Calculated properties

| crystal | case | functional | remark | result |
|---|---|---|---|---|
| amorphous indium gallium oxide with an atomic In:Ga ratio of 2:1 | O atom (bonded to 3 In at 2.12 to 2.15 Å), pristine, quenched model 5 | DFT (r2SCAN) | such values missed their lab check; a learned potential made the glass | C_Q (e²qQ/h) of ¹⁷O 4.75 MHz; EFG asymmetry parameter η 0.58 |
| amorphous gallium zinc oxide with an atomic Ga:Zn ratio of 2:1 | O atom (bonded to 1 Ga and 2 Zn; 3.69 Å from the defect) at an O vacancy holding one H (charge +1; as H on metal; the missing O was bonded to 2 Ga and 1 Zn; nearest metals Ga at 1.6 Å, Zn at 1.9 Å, Ga at 2.1 Å, Zn at 3.4 Å and Zn at 3.7 Å) | HSE06 on r2SCAN geometries | such values missed their lab check; a learned potential made the glass | C_Q (e²qQ/h) of ¹⁷O 6.76 MHz |
| amorphous indium gallium oxide with an atomic In:Ga ratio of 1:5 | O atom (neighbours Ga at 1.87 Å (which has 4 O), Ga at 1.88 Å (5 O), Ga at 1.90 Å (3 O); 2.64 Å from the defect) at interstitial H (charge -1; as H on metal; nearest metals Ga at 1.5 Å, Ga at 3.0 Å, Ga at 3.0 Å, Ga at 3.2 Å and Ga at 3.3 Å) | DFT (r2SCAN) | such values missed their lab check; a learned potential made the glass; usually not the lowest form at this charge | C_Q (e²qQ/h) of ¹⁷O 5.62 MHz; EFG asymmetry parameter η 0.30 |